According to r2SCAN, EuAl2H8 (space group I-4) has a volume of 12.7 Å³/atom.

According to DD-r²SCANH with spin-orbit coupling, LuOBr (space group P4/nmm) has an excess of the least direct gap over the band gap by DD-r2SCANH of 0.00 eV.

At the r2SCAN level, Ba2NiUO6 (space group No. 225) shows a density of 7.66 g/cm³, an energy above competing phases of -13 meV/atom and a cohesive energy of 6.07 eV/atom.

According to PBE, HgCo2O4 (space group No. 51) has a largest atomic moment of 0.37 μB, a magnetisation of 0.00 T, a size of the spin polarisation at Fermi level of 0.0 % and a lead of parallel spins over the best other order of -5 meV per magnetic atom.

According to HSEsol, K2TiSe3 (space group No. 63) has a calculated band gap of 1.58 eV.

According to r2SCAN, YbBe2As2 (space group No. 164) has a density of 6.58 g/cm³, an energy above competing phases of -116 meV/atom, a cohesive energy of 3.83 eV/atom and a states at Fermi level of 0.20 per eV per atom.

According to HSE06 with spin-orbit coupling, Sr2TaO3N (space group No. 63) has an excess of the least direct gap over the band gap by HSE06 with spin-orbit coupling of 0.00 eV and a narrowing of HSE06's band gap by spin-orbit coupling of 0.01 eV.

At the r2SCAN level, CsRbAt2 (space group No. 123) shows a density of 5.32 g/cm³ and an energy above competing phases of 13 meV/atom.

According to PBE, RhUTe (space group No. 139) has a density of 11.17 g/cm³, an energy above competing phases of 187 meV/atom, a cohesive energy of 5.27 eV/atom and a states at Fermi level of 1.90 per eV per atom.

According to r2SCAN, RbLi(O2)2 (space group I-42d) has a density of 2.97 g/cm³, an energy above competing phases of 74 meV/atom and a cohesive energy of 3.19 eV/atom.

According to r2SCAN, TiRhP (space group No. 216) has a net moment of 0.00 μB/atom.

At the r²SCAN fit to orders, mean field level, Ni3Se2S (space group P63/mmc) (transition: Néel) shows a mean-field Néel temperature by the fit to orders of 1124 K.